DFT results

With r2SCAN meta-GGA, we obtain for a Si dangling bond (three O back bonds) near the SiO2/Si(001) interface (model 2) (2.6 Å into the amorphous SiO2 from interface 1, total charge 0, reaction: Si• + HF → Si-F + H) (remark: one path at one site in one model; the released atom ends up bonded, not free; the reactants have a lower arrangement; not checked against measurements) an initial-state energy, E_IS, with the lone neutral dangling bond and HF in the gas phase as the energy zero of 0.24 eV.
With HISS, we obtain for a Si dangling bond (backed by three Si) near the interface of Si2N2O on Si(001) (1.0 Å into the Si from interface 2, total charge 0, reaction: Si• + HF → Si-F + H) (remark: one path at one site in one model; the released atom ends up bonded, not free; an end point may not be fully relaxed; not checked against measurements) an initial-state energy, E_IS, with the lone neutral dangling bond and HF in the gas phase as the energy zero of 0.48 eV, an E_FS relative to neutral DB + HF(g) of -0.08 eV and a reaction energy from isolated reactants to isolated products of 0.48 eV.
Calculations on a trivalent carbon defect bonded to three silicon atoms near the interface of SiO2 on the polar faces of 4H-SiC (0.8 Å into the 4H-SiC from interface 2, the C face, (000-1), of 4H-SiC against SiO2, total charge 0, reaction: C• + HF → C-F + H) with HSE06 hybrid DFT (remark: one path at one site in one model; not checked against measurements) yield an initial-state energy, E_IS, with the lone neutral dangling bond and HF in the gas phase as the energy zero of 0.72 eV, an energy at the top of the minimum-energy path relative to the unreacted neutral dangling bond and isolated HF of 3.37 eV, an E_FS relative to neutral DB + HF(g) of 2.28 eV and a reaction energy from isolated reactants to isolated products of 2.19 eV.